{"compound": "NiB", "space_group": "No. 63", "method": "r2SCAN", "spin polarisation of the current, negative for the minority spin [%]": 0.0, "lowest plasma frequency of any direction [eV]": 4.30, "highest plasma frequency of any direction [eV]": 5.72, "resistivity times mean free path [10⁻¹⁶ Ω m²]": 10.9, "resistivity times mean free path, along the best axis [10⁻¹⁶ Ω m²]": 8.7, "resistivity times mean free path, along the worst axis [10⁻¹⁶ Ω m²]": 14.3}
{"compound": "SrScO4B", "space_group": "No. 62", "method": "r2SCAN", "volume [Å³ per atom]": 12.5}
{"compound": "MgSb2O4", "space_group": "No. 135", "method": "r²SCAN+rVV10", "computed band gap [eV]": 2.70}
{"compound": "PdMgSr", "space_group": "No. 189", "method": "PBEsol", "phonon-limited resistivity at 300 K along the best direction [μΩ cm]": 11.87, "ratio of the highest to the lowest resistivity by direction": 1.13, "phonon-limited resistivity at 77 K by Ziman's formula [μΩ cm]": 2.34, "rise of the phonon-limited resistivity with temperature at 300 K [% per K]": 0.35, "Drude lifetime of the electrons at 300 K [fs]": 25.9, "plasma energy in PBEsol [eV]": 3.84}